{"formula": "Ti3GeN", "sg": "Cmcm", "case": "(130) surface", "xc": "RPBE", "energy of oxygen adsorption with the revised Perdew–Burke–Ernzerhof (RPBE) functional [eV]": -2.58}